We ran DFT-r2SCAN on triclinic Ca₃Al₃N₅ [P1̄, #2] (for T = 600 K) and found that its cutoff frequency for 50% of the phonon heat transport is 74 cm⁻¹ and its cutoff frequency for 90% of the phonon heat transport is 401 cm⁻¹.
We ran HSE06 with spin–orbit coupling on I-copper tungsten selenide and found that its intrinsic thermopower at 900 K with a scattering rate proportional to the density of states is 910 μV/K.
When 2H-barium nickelate is calculated with r²SCAN+U and r²SCAN, the frequency of the most intense Raman mode is 642 cm⁻¹, the area fraction of the most intense Raman line in per cent is 53, the scattering efficiency per unit path length and solid angle of the strongest Raman peak is 1700 ×10⁻⁹ per cm per sr, the Raman scattering efficiency integrated over the whole spectrum is 3200 ×10⁻⁹ per cm per sr and the average electronic contribution to the dielectric constant is 5.50.
When holes in the valence band of orthorhombic CaSc₂S₄ [Pnma, #62] is calculated with HSE06 with spin–orbit coupling, the S at carrier concentration 1e+18 cm⁻³ and T = 900 K is 647 μV/K, the S at carrier concentration 1e+19 cm⁻³ and T = 900 K is 450 μV/K, the S at carrier concentration 1e+20 cm⁻³ and T = 900 K is 258 μV/K and the S at carrier concentration 1e+21 cm⁻³ and T = 900 K is 112 μV/K.
When rhombohedral NiHfF₆ [R3̄, #148] (for T = 600 K) is calculated with r²SCAN+U, the cutoff frequency for 50% of the phonon heat transport is 60 cm⁻¹ and the cutoff frequency for 90% of the phonon heat transport is 189 cm⁻¹.
We ran DFT-r2SCAN on monoclinic Ca₃Zr₂SnN₆ [C2/m, #12] (for T = 300 K) and found that its phonon frequency below which 50% of the heat is carried for a grain size of 100 nm is 116 cm⁻¹ and its phonon frequency below which 90% of the heat is carried for a grain size of 100 nm is 298 cm⁻¹.
When juangodoyite Na2Cu(CO3)2 [P21/c] is calculated with DFT-r2SCAN, the RMS atomic displacement (C, a axis, 298 K) is 0.114 Å, the rms displacement of C along the b axis at 298 K is 0.092 Å, the rms displacement of C along c at 298 K is 0.100 Å, the RMS atomic displacement (O, a axis, 298 K) is 0.129 Å, the rms displacement of O along the b axis at 298 K is 0.109 Å and the rms displacement of O along c at 298 K is 0.125 Å.
We ran r²SCAN+rVV10 on monoclinic Cs₄CuAgAs₂ [C2/m, #12] and found that its max. phonon frequency is 273 cm⁻¹, its highest zone-center longitudinal optical phonon frequency is 273 cm⁻¹, its phonon band center is 86 cm⁻¹, its Debye temperature θ_D from the average phonon frequency is 165 K, its widest phononic band gap is 43 cm⁻¹ and its E_ZPE is 16.0 meV/atom.